Calculated properties

RhPt₂Al₃ (No. 123) was studied in DFT-r2SCAN, where its field gradient Vzz (Rh) equals 4.44 ×10²¹ V/m² and its field gradient's asymmetry (Rh) equals 0.00.
LaScPt (No. 129) was studied in DFT-r2SCAN, where its volume equals 24.9 Å³ per atom.
Within r²SCAN+rVV10, CsK₂LiCl₄ (No. 63) is found to have an electrons per atom (filled shells, Cs 5p) of 6.0, a band centre from the valence band top (filled shells, Cs 5p) of -6.04 eV, an electrons per atom (filled shells, K 3p) of 6.0, a band centre from the valence band top (filled shells, K 3p) of -10.79 eV, an electrons per atom (filled shells, Cl 3p) of 5.8 and a band centre from the valence band top (filled shells, Cl 3p) of -0.68 eV.
Within r²SCAN+U+rVV10, Rb₂MnCl₆ (No. 225) is found to have a shear modulus of 10.8 GPa, a Young's modulus of 27.3 GPa, a Poisson ratio of 0.26, a density of 3.14 g/cm³, a hydrostatic bulk modulus of 19.3 GPa and a universal anisotropy index of 0.46.